Computed values

HSE06 on r²SCAN+rVV10 geometries predicts that layered hexagonal Al0.75Sc0.25N doped with 8.33 cat% Ga, held flat (fully relaxed, single Al32Sc12Ga4N48 SQS) (remark: not checked against measurements) has an energy relative to the wurtzite phase of 136.6 meV per formula unit. r²SCAN-D4//ωB97X-D3(BJ) gives the gas-phase dissociative ionization e⁻ + IrCp(CO)(PH3) → IrCp(CO) + PH3⁺ + 2 e⁻ (remark: not checked against measurements; a ground state's spin is unsure) a thermochemical threshold energy at 0 K of 12.13 eV. ωB97M(2)//PBE0-D3(BJ) predicts that the gas-phase reaction Te(SMe)2 → Te(SMe) + SMe (remark: not checked against measurements) has a bond dissociation enthalpy at 298 K of 210.4 kJ/mol. HSE06 (partly with r²SCAN force constants) + T-matrix and Boltzmann transport predicts that Li on Si's site in 4H-SiC in P63mc (4H polytype, quasi-cubic (k) Si site, neutral, 3 unpaired electrons, 1e20 defects/cm³) (remark: the same calculation in r2SCAN missed its lab check; leaves out scattering by the defect's spin or reorientation; the change in the bonds probably reaches beyond the atoms calculated; from a small supercell, whose images affect the defect strongly) has a lattice thermal conductivity at 300 K (perpendicular to c) of 201 W/(m K) and a lattice thermal conductivity at 300 K (along c) of 175 W/(m K). r2SCAN predicts that Al-terminated θ-CuAl2(110) with 4.3 Cl atoms per nm², deposited at random and annealed (mean of 2 samples, cut with its top layer 1.35 Å above the next (Al) layer, termination variant 1, 163 Å² surface cell) has a mean Al-Cl bond length between added atoms and the substrate of 2.35 Å. harmonic transition-state theory on optB88-vdW//rev-vdW-DF2 predicts that RhCl3* ⟶ RhCl2* + Cl* at the Si-terminated (011) facet of RhSi (MnP structure type, lattice constants b < a < c) (remark: the same calculation in rev-vdW-DF2 missed its lab check on barriers; the barrier may be too low, as DFT didn't follow the whole path; it probably has a faster way to split) has a log10 of the forward rate constant in s⁻¹ (200 °C) of 8.7, a log10 of the forward rate constant in s⁻¹ (300 °C) of 9.5, a log10 of the forward rate constant in s⁻¹ (400 °C) of 10.0, a log10 of the backward rate constant in s⁻¹ (300 °C, per site at unit coverages) of 2.1 and a log10 of the reaction probability per collision from the gas (300 °C) of 0.0. PBE0-D3(BJ)//ωB97X-D3(BJ) gives the gas-phase dissociation Sb(vinyl)2 → Sb(vinyl) + C2H3 (remark: not checked against measurements) a bond dissociation energy at 0 K of 2.70 eV. HSE06 ΔSCF on r²SCAN+rVV10 geometries predicts that a surface Ga atom (bonded to 5 O; 4.4 Å below the adsorbate-free surface's top heavy atom) beside intact adsorbed BCl3 on amorphous InGaZnO4 with 6.9 OH per nm² (coverage 0.86 per nm²) (remark: its lab check passed, but had no case like this; one small patch, and a learned potential made the glass; the surface is metastable, as it has a lower form; a bond of the surface opens) has a core-level Ga 2p3/2 binding-energy shift (relative to the substrate's own line) of 0.24 eV. optB86b-vdW predicts that the AbA BaB AcA CaC stacking configuration of 4-layer WSe2 (anion positions in capital letters, lowest atomic plane first) (remark: not checked against measurements) has a mean electrostatic potential at layer 2's atoms minus layer 1's (from the bottom) of 8.2 mV, a mean electrostatic potential at layer 3's atoms minus layer 2's (from the bottom) of -49.1 mV and a mean electrostatic potential at layer 4's atoms minus layer 3's (from the bottom) of -9.7 mV. rev-vdW-DF2 gives RhF3 adsorbed on the Al/Rh termination of RhAl(110) (remark: this method missed its lab check; some starts fell apart, so it may be short-lived) an adsorption energy (negative if bound) of -5.00 eV and a formation energy (against Rh(s), HF(g) and H2(g)) of -0.17 eV. HSE06 gives Ni adatom on freestanding monolayer 1T-ZrS2 (remark: such sites, shapes and spins missed their lab check) a height of the Ni atom above the sheet's outer atomic plane (charge +1) of 0.61 Å, a Bader charge of the Ni atom (charge +1) of 0.54 e, a net spin moment (charge 0) of 0.0 μB, a distance from the Ni atom to its nearest neighbour, S (charge 0) of 2.17 Å, a height of the Ni atom above the sheet's outer atomic plane (charge 0) of 0.34 Å and a Bader charge of the Ni atom (charge 0) of 0.19 e. rev-vdW-DF2 predicts that the reaction cyclo[CH(SiI2)CHCHCHCH]* → cyclo[CH(SiI)CHCHCHCH]* + I* on Si-terminated NiSi2(111) (remark: this method missed its lab check) has an activation barrier from the adsorbed reactant of 0.51 eV. HSE06 predicts that the C-N pair (C_Al–N_O) in alpha-alumina (charge -1, spin 1/2, about C1 symmetry, nucleus: C with 1 N at 1.38 Å and 2 O at 1.44 Å, part of the defect and with the most spin) (remark: this charge is never the stable one) has an isotropic ¹³C hyperfine coupling a of 301 MHz, an axial ¹³C hyperfine coupling b (A∥ = a + 2b) of 75.9 MHz, a net spin on the atom (in its Voronoi cell) of 0.643 electrons, a net s spin on the atom (in its PAW sphere) of 0.052 electrons and a net p spin on the atom (in its PAW sphere) of 0.379 electrons. r²SCAN+rVV10//rev-vdW-DF2 gives the reaction Ru(EtCp)2* → Ru(cyclo[C(CHCH3)CHCHCHCH])(EtCp)* + H* on Ru(0001) (remark: the same calculation in rev-vdW-DF2 missed its lab check) an activation barrier from the adsorbed reactant of 0.37 eV and an energy of the transition state relative to the gas-phase reactant of -1.46 eV. r²SCAN+rVV10 gives polar orthorhombic (Pca21) Hf0.5Zr0.5O2 with La on 6.25% of the cation sites, Sc on 6.25% of the cation sites and compensating vacancies on 3.12% of the O sites (stress-free, one quasi-random Hf14Zr14La2Sc2O62 cell, single domain, axis 1 the long one and 3 along the polarization as counted from fluorite) (remark: not checked against measurements; the polar phase is strongly distorted) a piezoelectric constant e33 of -0.57 C/m², a piezoelectric constant e31 of 0.27 C/m², a piezoelectric constant e32 of -0.94 C/m², a piezoelectric constant e15 of 0.24 C/m² and a piezoelectric constant e24 of 0.80 C/m². transition-state theory on HSE06-D3(BJ)//r²SCAN+rVV10 predicts that the reaction O-H* + HfCl4 → O-HfCl3* + HCl at a full inhibitor layer of butanethiol (bound by BuSH + OH* → C4H9S* + H2O; 3.0 per nm²) on hydroxylated monoclinic ZrO2 (-111) surface with a bridging OH density of 4.5 nm⁻² (10 Pa gas pressure, 1.33 nm² cell) (remark: not checked against measurements; from a constrained structure, not a true saddle; the products lie above the transition state; with estimated vibrations) has a Arrhenius activation energy of the reaction from the adsorbed state (250 °C) of 1.14 eV, a log10 of the rate constant of the reaction from the adsorbed state in s⁻¹ (250 °C) of 2.2 and a log10 of the reaction probability per collision (250 °C) of 0.0.